First-principles data

Task: estimate the HSE06 on r2SCAN geometries result for Ta_Ga-doped α-Ga2O3 (R-3c) at 6.25% Ga-site occupancy (2.6×10^21 cm^-3) (neutral dopants arranged periodically, fixed undoped r2SCAN cell, without spin-orbit interaction) (remark: not checked against measurements; dopant states pin the Fermi level, so the carrier count is an estimate).
Answer: mean energy of the lowest majority-spin Ta d level in the conduction band (above the valence band edge) 5.25 eV, bottom of the lowest majority-spin Ta d level in the conduction band (above the valence band edge) 5.19 eV, top of the lowest majority-spin Ta d level in the conduction band (above the valence band edge) 5.33 eV, filling of the lowest majority-spin Ta d level in the conduction band 96 % and share on Ta of the lowest majority-spin Ta d level in the conduction band 77 %